DFT results

Ca5Zn4Al (P4/mmm, no. 123) by DFT-r2SCAN -> L* value 78, color coordinate a* -2, CIELAB yellow-blue coordinate b* -6, CIELAB chroma C* 6
NdAuPb (P63/mmc, no. 194) by DFT-r2SCAN -> L* value 76, color coordinate a* 3, CIELAB yellow-blue coordinate b* 2, CIELAB chroma C* 3
Ag5In2 (Cccm) by DFT-r2SCAN -> L* value 90, color coordinate a* 1, CIELAB yellow-blue coordinate b* -1, CIELAB chroma C* 2
Pd2AgSn (Fm-3m, no. 225) by DFT-r2SCAN -> L* value 75, color coordinate a* 1, CIELAB yellow-blue coordinate b* 20, CIELAB chroma C* 20
Ca2C2At (C2/c, no. 15) by DFT-r2SCAN -> L* value 43, color coordinate a* -2, CIELAB yellow-blue coordinate b* 1, CIELAB chroma C* 3
Tb3Cu4Sn4 (Immm, no. 71) by DFT-r2SCAN -> L* value 75, color coordinate a* -1, CIELAB yellow-blue coordinate b* -2, CIELAB chroma C* 2
La2CoGe (P21/m, no. 11) by DFT-r2SCAN -> L* value 74, color coordinate a* 2, CIELAB yellow-blue coordinate b* -1, CIELAB chroma C* 2
Y6SbTe5 (C2/m) by r2SCAN+rVV10 -> L* value 45, color coordinate a* 13, CIELAB yellow-blue coordinate b* -13, CIELAB chroma C* 18
Zr5Rh3 (P63/mcm, no. 193) by DFT-r2SCAN -> L* value 80, color coordinate a* 2, CIELAB yellow-blue coordinate b* 5, CIELAB chroma C* 5
Sc3HfNi4 (I4/mmm, no. 139) by DFT-r2SCAN -> L* value 66, color coordinate a* -1, CIELAB yellow-blue coordinate b* -3, CIELAB chroma C* 3
Co9S8 (nonacobalt octasulfide) (Fm-3m, no. 225) by DFT-r2SCAN -> L* value 82, color coordinate a* -4, CIELAB yellow-blue coordinate b* 0.00, CIELAB chroma C* 4
Ba2La2Bi2P (I4/mmm, no. 139) by r2SCAN+rVV10 -> L* value 68, color coordinate a* -4, CIELAB yellow-blue coordinate b* 2, CIELAB chroma C* 4
SrPdAu4 (F-43m, no. 216) by DFT-r2SCAN -> L* value 80, color coordinate a* 7, CIELAB yellow-blue coordinate b* 6, CIELAB chroma C* 9
Co3NiSi4 (R3) by DFT-r2SCAN -> L* value 73, color coordinate a* -3, CIELAB yellow-blue coordinate b* 3, CIELAB chroma C* 4
Pr5B2C5 (P4/ncc, no. 130) by DFT-r2SCAN -> L* value 63, color coordinate a* 2, CIELAB yellow-blue coordinate b* 2, CIELAB chroma C* 3
Cu5As (Cmmm, no. 65) by DFT-r2SCAN -> L* value 79, color coordinate a* 2, CIELAB yellow-blue coordinate b* 3, CIELAB chroma C* 3